formula; symmetry; system; theory; remark; result
CrLaOSe2 (010) surface; C2/m; d_slab = 3.9 Å; HSE06; -; largest on-site spin moment 2.979 μB
Ba3MnO9Ti2; P-3m1; -; PBEsol+SOC; -; "largest on-site spin moment 2.594 μB; largest orbital moment magnitude on any atom 0.020 μB"
B2MnW2; P4/mbm; neutral O interstitial defect (O_i), calculated in a cell of 30 atoms; PBEsol; "not the ground state; doubtful"; largest on-site spin moment 1.627 μB
BaCe2S5Zn; I4/mcm; -; PBEsol; -; largest on-site spin moment 0.892 μB
AsCsMn; P4/nmm; substitutional Al impurity at the Mn site (Al_Mn), 1 out of 8; HSE06; -; largest on-site spin moment 4.196 μB
CaV2O5; Pmmn; -; BEEF-vdW; -; largest on-site spin moment 0.939 μB
monoclinic NaNiO2 (100) surface; -; d_slab = 5.0 Å; PBEsol; -; largest on-site spin moment 0.617 μB
B2 MnPd; Pm-3m; Na substituting for Pd, 1 in 16; r2SCAN+rVV10; doubtful: the result may have an error that comes from the set-up or the analysis; largest on-site spin moment 4.266 μB
TmVO4; I41/a; (001) surface, 5.5 Å film; PBEsol; -; largest on-site spin moment 1.802 μB
Mn3NaO6; C2/m; -; PBEsol+SOC; -; "largest on-site spin moment 2.516 μB; largest orbital moment magnitude on any atom 0.009 μB"
Lu6O12Ru; R-3; -; HSE06; -; largest on-site spin moment 1.591 μB
dittmarite-type H2KMnO5P (100) surface; -; d_slab = 8.5 Å; r²SCAN; not the ground state; largest on-site spin moment 4.564 μB
MnTaTe2; -; 2D slab; HSEsol; -; largest on-site spin moment 3.067 μB
Ca2CuF8 (100) surface; C2/m; d_slab = 8.9 Å; PBEsol+D3(BJ); -; largest on-site spin moment 0.484 μB
F6Mn2Sn; P-31m; -; r²SCAN; -; largest on-site spin moment 4.427 μB
NiTcBr6; P-31m; neutral Br interstitial, 24-atom cell; MS-B86bl; doubtful: the run may have ended in a false, metastable or unconverged electronic or spin state; largest on-site spin moment 1.429 μB